With DFT (r2SCAN), we obtain for Sc5AuIn4 (space group P4/mmm, No. 123) a net magnetization of 0.00 μB per atom.

With r2SCAN+rVV10, we obtain for BaCu2SiSe4 (space group I222, No. 23) a ⟨q_Bader⟩(Ba) of 1.49 e, a ⟨q_Bader⟩(Cu) of 0.33 e, a ⟨q_Bader⟩(Si) of 2.20 e and a ⟨q_Bader⟩(Se) of -1.09 e.

Calculations on NdNi2Sb2 (space group I4/mmm, No. 139) with DFT (r2SCAN) yield a ⟨q_Bader⟩(Nd) of 1.53 e, a ⟨q_Bader⟩(Ni) of -0.31 e and a ⟨q_Bader⟩(Sb) of -0.45 e.

Calculations on Co5IrPt6 (space group Immm, No. 71) with DFT (r2SCAN) yield a plasma frequency of 3.99 eV, a Fermi-surface rms average of v_F of 3.83 ×10⁵ m/s, an interconnect figure of merit ρλ of 14.8 ×10⁻¹⁶ Ω m², a minimum unscreened plasma frequency of 3.50 eV, a maximum Drude plasma frequency of 4.54 eV and a resistivity scaling figure of merit ρλ for the best axis of 11.4 ×10⁻¹⁶ Ω m².

With DFT (r2SCAN), we obtain for CaPdPt2O6 (space group Cmmm, No. 65) a second-order elastic constant C44 of 38.1 GPa, a second-order elastic constant C55 of 48.7 GPa and a second-order elastic constant C66 of 91.7 GPa.

With r2SCAN+rVV10, we obtain for La6As2PSe3 (space group C2/m, No. 12) a second-order elastic constant C11 of 166 GPa, a second-order elastic constant C12 of 25.3 GPa, a second-order elastic constant C13 of 30.0 GPa, a second-order elastic constant C22 of 129 GPa, a second-order elastic constant C23 of 71.0 GPa and a second-order elastic constant C33 of 122 GPa.

With DFT (r2SCAN), we obtain for Sr3Ag2Ga7 (space group R-3m, No. 166) a lightness (L*) of 85, a CIELAB a* of 0.00, a b* (CIELAB color) of 4 and a C* of 4.

With DFT (r2SCAN), we obtain for Ta4NbSn2 (space group R-3m) an absorption cross section per unit volume of a small sphere in water from 400 to 700 nm of 11 μm²/μm³ and an absorption cross section per unit volume of a small sphere in water from 700 to 1350 nm of 4.5 μm²/μm³.

Calculations on ZnMo2O7 (space group P21, No. 4) with DFT (r2SCAN) yield a mean Zn Bader volume of 10.1 Å^3, a mean Mo Bader volume of 11.0 Å^3 and a mean O Bader volume of 17.7 Å^3.

With r2SCAN+rVV10, we obtain for Ba2TbInS5 (space group Cmc21, No. 36) a hole eff. mass (b direction) of 0.61 m_0, an effective hole mass along the crystallographic c axis of 3.1 m_0 and an effective hole mass parallel to a of 3.2 m_0.

Calculations on Sc2IrPdGa4 (space group Amm2, No. 38) with DFT (r2SCAN) yield a second-order elastic constant C44 of 32.0 GPa, a second-order elastic constant C55 of 64.6 GPa and a second-order elastic constant C66 of 82.6 GPa.

Calculations on NaPdInF6 (space group P-31c, No. 163) with DFT (r2SCAN) yield an electric field gradient (EFG) V_zz at sodium nuclei of 0.32 ×10²¹ V/m², a quadrupole asymmetry parameter for sodium of 0.00, a magnitude of e²qQ/h at the Na site of 0.802 MHz, a highest ν_NQR(Na) of 0.401 MHz, an electric field gradient (EFG) V_zz at indium nuclei of 5.57 ×10²¹ V/m² and a quadrupole asymmetry parameter for indium of 0.00.